First-principles data

1. La$_8$Si$_5$Bi (space group I$\bar{4}$): r2SCAN electric field gradient V$_{zz}$ at Bi 13.1 ×10²¹ V/m², EFG asymmetry parameter η at the Bi site 0.00, magnitude of C$_Q$(Bi) 133 MHz, highest ν$_{NQR}$(Bi) 22.2 MHz
2. Ni6Zn2B (space group Fm-3m): r2SCAN saturation magnetisation μ_0M_s 0.059 T, DOS spin polarization at E$_F$ -62 %
3. GeS$_2$O$_8$ (space group R3): r2SCAN shifted to the HSE06 gap n(E ⊥ c) at 589 nm 1.69, refractive index n in the crystallographic c direction at λ = 589 nm 1.67
4. C$_2$H$_7$GdO$_8$S (space group P$\bar{1}$): r2SCAN+rVV10 H–O nearest-neighbor distance 0.98 Å, H–C nearest-neighbor distance 1.08 Å, C–O nearest-neighbor distance 1.26 Å, O–S nearest-neighbor distance 1.47 Å, Gd–O nearest-neighbor distance 2.36 Å